DFT results

[DFT (r2SCAN)] orthorhombic beryllium silicon nitride, at p = 2.5 GPa: largest Be–ligand distance in the first coordination shell = 1.772 Å, relative volume variation = -1.034 %
[DFT (LDA)] tetragonal Ag2SbAlSe4 (I-4): electron band mass = 0.61 mₑ